Simulation summary

Formula & Space group & System & Method & Remark & Result \\
\hline
O-site N dopant in a-InGaZnO$_4$ & - & at an O site originally bonded to Ga at 1.93 Å, Zn at 1.95 Å, Ga at 1.97 Å & HISS & a learned potential made the glass; not checked against measurements, and a related check on crystals missed; a single hole may be bound too weakly; one site in one model & (-/0) thermodynamic transition level below the conduction band edge 0.59 eV; (-/0) thermodynamic transition level above the valence band edge 2.97 eV \\
the gas-phase dissociation ScH2(NH2)⁻ → ScH2 + NH2⁻ & - & - & ωB97M-V//ωB97X-D3(BJ) & not checked against measurements & dissociation energy D_0 4.13 eV \\
Mg-substituted polar orthorhombic Hf$_{0.5}$Zr$_{0.5}$O$_2$ with Mg on 3.12% of cation sites and 1.56% of the O sites vacant to compensate it & - & (111) film with ε$_{xx}$ = ε$_{yy}$ = +1% in the film plane, one quasirandom Zr$_{16}$Hf$_{15}$MgO$_{63}$ supercell, monodomain, index 1 for the long axis, index 3 for the polarization direction relative to fluorite & LDA & not checked against measurements & e33 -1.30 C/m²; e31 -1.15 C/m²; e32 -1.45 C/m²; e15 -0.17 C/m²; e24 0.78 C/m² \\
gas-phase reaction GeH3(OiPr) → GeH3 + OiPr & - & - & ωB97M(2)//PBE0-D3(BJ) & not checked against measurements & DH_298 (bond dissociation enthalpy) 373.7 kJ mol⁻¹ \\
gaseous Ta(O)Me3 & - & name: trimethyloxotantalum & ωB97M-V//ωB97X-D3(BJ) & - & C 2p character of the orbital vacated on vertical ionization 63 %; Ta 5d character of the orbital vacated on vertical ionization 17 %; O 2p character of the orbital vacated on vertical ionization 10 %; root-mean-square orbital radius r$_{rms}$ of the electron removed by vertical ionization 1.9 Å \\
ruthenium thermal ALD on the Ru(10-15) surface by alternating Ru(Me-amd)2(CO)$_2$ and SiH$_4$ pulses & - & doses: 10 Pa for 2 s then 100 Pa for 10 s, with 5 s purges, Me-amd: N,N'-dimethylacetamidinate & a mean-field microkinetic model on rev-vdW-DF2 (worse than guessing on published processes) & this model missed its lab check; every site acts as a step edge in the model; the precursor already loosens a ligand as it lands; the model has no sink for the precursor's carbon, so any that stays limits growth; saturation is unsure, as dense layers rebuild the surface; no growth of Ru, with solid Ru2Si3 favoured; that may be false, as this functional puts deposition too far uphill; not yet steady & net GPC (Ru, 200 °C) 0.00 atoms/nm²; net GPC (Ru, 300 °C) 0.0091 atoms/nm²; net GPC (Ru, 400 °C) 0.023 atoms/nm² \\
polar o-HfO$_2$ co-doped on the cation sublattice with Y (12.5%) and Nb (12.5%) & - & zero stress, single Hf$_{24}$Y$_4$Nb$_4$O$_{64}$ SQS, homogeneous polarization switching via the tetragonal phase & r²SCAN & the same calculation in r2SCAN+rVV10 missed its lab check; real films switch at far lower fields & intrinsic coercive field for forward switching, from the steepest slope of the energy path 9.7 MV/cm; ideal coercive field from the steepest point of the switching energy profile, backward 12.2 MV/cm \\
Cu$_2$O(100) with 5.6×10¹⁴ cm⁻² bridging OH (copper native oxide model) & - & reaction Ru(acac)2(CO)2 → Ru(acac)2(CO)* + CO (Ru(acac)2(CO)2 = bis(acetylacetonato)dicarbonylruthenium), lateral cell area: 1.43 nm² & HSE06-D3(BJ)//r2SCAN+rVV10 & r2SCAN+rVV10 missed its lab check on barriers & activation barrier relative to the adsorbed state 1.72 eV; ΔE‡ relative to the separated reactants 0.52 eV \\
free monolayer of WS2 & - & - & HSE06//r2SCAN+rVV10 & a thin slab's edges, which may be those of its other face & valence band edge position vs. vacuum -6.12 eV; conduction band minimum relative to the vacuum level -3.79 eV \\
initially bare Cu(110), after adsorbing 5.6 F per nm² & - & reaction HF(g) → F(surface) + 1/2 H2(g), 0.72 nm² cell & r2SCAN+rVV10 & this method missed its lab check & mean ΔE$_{rxn}$ from zero up to this coverage -0.62 eV \\
gaseous C3F8 & - & name: octafluoropropane & ωB97M-V//ωB97X-D3(BJ) & - & energy of the relaxed cation relative to the cation at the neutral geometry -1.16 eV \\
CuCl$_2$(001) & - & reaction Cu* + 2 Cl* + HI(g) → Cu vacancy + CuClI(g) + HCl(g) at a top Cu atom (originally bonded to 4 Cl), lateral cell area of 1.67 nm² & HSE06-D3(BJ)//r2SCAN+rVV10 & r2SCAN+rVV10 missed its lab check on which materials etch; a lower magnetic state may exist; its electronic state is in doubt & ΔE$_{rxn}$ per atom removed (overall reaction) 3.29 eV \\
the gas-phase reaction Mg(dmap)2 + H2O → Mg(OH)(dmap) + Hdmap & - & dmap: 1-dimethylamino-2-propoxo & PBE0-D3(BJ) & not checked against measurements & ΔH$_{rxn}$ at 298 K 71.1 kJ mol⁻¹; molar reaction entropy Δ_rS_m at 298 K and 1 bar 64 J/(mol K) \\
weberite-type Ag$_2$Te$_2$O$_7$ & - & crystal structure from r2SCAN, cell edges a, c, b in order of increasing length & PBEsol + Boltzmann transport with a constant mean free path & the same calculation in r2SCAN missed its lab check; it has a gap, or nearly one, in some functional, so may be no metal; so anisotropic that a polycrystal's value can lie far from the mean & 1/(e·abs(mean R$_H$)) at 295 K 0.391 ×10²² cm⁻³; Hall mobility at 295 K divided by the mean free path in nm 1.23 cm²/Vs \\
amorphous HfO2 with 6.7 OH per nm² & - & reaction O-H* + Ru(EtCp)2 → O-Ru(EtCp)* + EtCpH (Ru(EtCp)2 = bis(ethylcyclopentadienyl)ruthenium) at a full inhibitor layer of butylphosphonic acid (bound by BuPO3H2 + OH* → PC4H10O3* + H2O; 3.3 per nm²), 1.19 nm² cell, gas at 10 Pa & transition-state theory on ωB97M-V//r2SCAN+rVV10 & not checked against measurements; one patch of a glass that a learned potential made; with estimated vibrations & log10[k(250 °C)/s⁻¹] for the adsorbed precursor state reacting -23.8 \\
MgO & Fm-3m & recoiling Mg atom, bonded to 6 O, 184-atom cell at 0 K, kicked about 3° off [211], 37° from pointing at a bonded neighbour, on a line that passes 1.1 Å from the O atom 3.5 Å ahead, one trajectory after a recoil of 56.3 eV & RPBE on r2SCAN geometries & not checked against measurements & total formation energy of the relaxed residual defects 9.80 eV \\
a single Ir adatom at an A step (with a square microfacet), with Ta in every second site of its edge, of Ir(111) & - & - & RPBE & the same calculation in r2SCAN+rVV10 missed its lab check on metal adatoms; the added element's arrangement is assumed & energy change on adsorbing a free atom at the step's foot (negative if bound) -6.481 eV \\
W(110) (clean surface) & - & HfCl4 adsorbed on a full inhibitor layer of (dimethylamino)trimethylsilane (bound by SiMe3(NMe2) → SiC5H14N* + ½ H2; 2.0 per nm²), lateral cell area: 1.48 nm² & r2SCAN+rVV10 & not checked against measurements; it binds more strongly between the inhibitors & energy of molecular adsorption, with negative values meaning bound -0.39 eV \\
surface-bound Al(CH$_3$CH(CH$_2$)CH$_3$)Cl$_2$ on IrAl (110), Al/Ir-terminated & - & - & r2SCAN+rVV10//rev-vdW-DF2 & the same calculation in rev-vdW-DF2 missed its lab check on binding energies & free energy of adsorption with harmonic vibrational contributions at 200 °C and 10 Pa -0.98 eV; free energy of adsorption with harmonic vibrational contributions at 300 °C and 10 Pa -0.70 eV; free energy of adsorption with harmonic vibrational contributions at 400 °C and 10 Pa -0.41 eV \\
otherwise clean silicon(001)-2×1 with one antimony atom bonded to the first atom as its dimer partner & - & reaction Cl* + H* → HCl(g) (recombinative desorption) at neighbouring atoms of two dimers in one row (Si-Cl and Si-H), 2.36 nm² slab cell & RPBE//r2SCAN+rVV10 & r2SCAN+rVV10 missed its lab check on barriers; the saddle may be that of another motion & barrier height 2.37 eV; reverse activation barrier with an intermediate as starting state 0.03 eV; E$_a$,overall incl. desorption (largest energy increase from any state to a later one) 2.39 eV \\
CC(O)CC(C)O adsorbed on the Mo (321) facet & - & - & optB88-vdW//rev-vdW-DF2 & the same calculation in rev-vdW-DF2 missed its lab check & formation energy referenced to gas-phase CH$_4$, H$_2$O and H$_2$ 4.47 eV \\
unsupported 2-cation-layer (100) slab cleaved from ferroelectric o-ZrO$_2$ (Pca21) & - & polar axis ∥ c, surface O-to-F exchange (2 F per O) at a coverage of 2 exchanged O per 26 Å² on each face & PBEsol on r2SCAN+rVV10 geometries & not checked against measurements & surface energy γ (mean of both faces, relative to the crystal and free HF and H2O at 0 K) -1.03 J/m²; formation energy relative to bulk monoclinic P21/c and gas-phase HF and H$_2$O at 0 K -778.9 meV per cation; ΔE$_{bulk}$ of the parent phase relative to the m-phase (P21/c) 52.3 meV per cation; abs. face-to-face vacuum-level offset 0.00 eV \\
thermal ALD of Al3Sc on Al/Sc-terminated Al3Sc(111) from Sc(MeCp)3, then Al(C2H5)3 & - & doses: 10 Pa for 2 s then 100 Pa for 10 s, with 5 s purges & a mean-field microkinetic model on optB88-vdW//rev-vdW-DF2 (worse than guessing on published processes) & this model missed its lab check; growth from the precursor alone may be false; the precursor already loosens a ligand as it lands; the model has no sink for the precursor's carbon, so any that stays limits growth; no growth of Al3Sc, with solid C favoured; that may be false, as this functional puts deposition too far uphill & net GPC (Al, 200 °C) 0.00 atoms/nm²; net GPC (Sc, 200 °C) 0.00 atoms/nm² \\
unsupported 6-cation-layer (001) slab cleaved from ferroelectric o-HfO$_2$ (Pca21) & - & polar axis along c, 1×2 supercell (52 Å²) with 2 OH⁻ adsorbed on the positive surface and 2 H⁺ on the negative, 1 Zr substituting for Hf in the negative surface's outermost cation layer & one-shot HSE06 on r2SCAN+rVV10 orbitals and geometries & not checked against measurements & solution energy (taking up monoclinic ZrO2 and giving off monoclinic HfO2) -0.126 eV per Zr \\
gas-phase dissociative electron attachment e⁻ + P(iPr)Cl2 → PCl2⁻ + iPr & - & - & ωB97M-V//ωB97X-D3(BJ) & not checked against measurements & thermochemical reaction threshold ΔE(0 K) 1.21 eV \\
near-interface Si dangling bond backed by three O, SiO$_2$ on Si(001) & - & 3.1 Å into the a-SiO$_2$ from interface 1 & TASK & one site in one model; one charge is only metastable; the same calculation in HSE06 missed its lab check & energy of the +1/0 charge transition level above the valence-band maximum of silicon -0.47 eV; energy of the 0/-1 charge transition level above the valence-band maximum of silicon 1.50 eV \\
quartz (silicon dioxide) & P3$_2$21, #154 & pair made of As on the Si site and interstitial H, charge -1, spin 1/2, about C1 symmetry, nucleus: Si with 4 O at 1.58 to 1.63 Å, 2.94 Å from the atom with the most spin & PBEsol on HSE06 geometries & this charge is never the stable one; the isotropic part lacks core polarization & isotropic HFCC of ²⁹Si -27.7 MHz; anisotropic part b of the silicon-29 hyperfine interaction (where A∥ = a + 2b) -2.01 MHz \\
short-circuited TaC(111)/wz-Al$_{0.67}$Sc$_{0.33}$N(0001)/TaC(111) heterostructure with each electrode terminated by its Ta plane & - & 8 cation monolayers, alloy ordered with zigzag chains of the minor cation, misfit taken up by straining the rocksalt TaC, atomically abrupt interfaces, no domain walls, numbering starts at the interface with negative polarization charge & r2SCAN+rVV10 & not checked against measurements & Fermi-level density of states of cation layer 1 0.085 per eV per cation; Fermi-level density of states of cation layer 2 0.010 per eV per cation; Fermi-level density of states of cation layer 3 0.0017 per eV per cation; Fermi-level density of states of cation layer 4 0.00053 per eV per cation; Fermi-level density of states of cation layer 5 0.0011 per eV per cation; Fermi-level density of states of cation layer 6 0.0040 per eV per cation \\
gas-phase reaction Ga(NEtMe)3 + H2S → Ga(NEtMe)2(SH) + HNEtMe & - & - & transition-state theory on ωB97M-V//PBE0-D3(BJ) & not checked against measurements; the reactants first form a complex; the barrier from the reactants' complex may be much higher & log10 of the pseudo-first-order rate constant in s⁻¹ at 100 Pa of co-reactant and 200 °C 1.7; log10 of the pseudo-first-order rate constant in s⁻¹ at 100 Pa of co-reactant and 300 °C 1.6; log10 of the pseudo-first-order rate constant in s⁻¹ at 100 Pa of co-reactant and 400 °C 1.6 \\
AlCl3 on the bare NiO(100) surface & - & not dissociated, surface concentration 0.73E14 cm-2 & RPBE-D3//r2SCAN+rVV10 & not checked against measurements; no Hubbard U; counts from the monomer, though the vapour can be largely dimers & adsorption energy, negative when adsorption is favourable -2.58 eV \\
gaseous isopropanol (iPrOH) & - & O atom (bonded to H and C), isolated gas-phase molecule & PBEsol ΔSCF on r2SCAN+rVV10 geometries & - & O 1s binding energy (referenced to the vacuum level, calibrated to one measured line) 538.56 eV; shift in O 1s core ionisation energy relative to oxygen attached to 2 H in H$_2$O gas -1.34 eV \\
GeSi$_3$ & P-4m2, #115 & Li on the Si site, ordered alloy, Wyckoff position 2g with 2 Si and 2 Ge neighbors at an average distance of 2.38 Å & r²SCAN & this charge state isn't settled; may be far off, from a poor partition & Q$_{Bader}$(Li), q = -1 0.82 e \\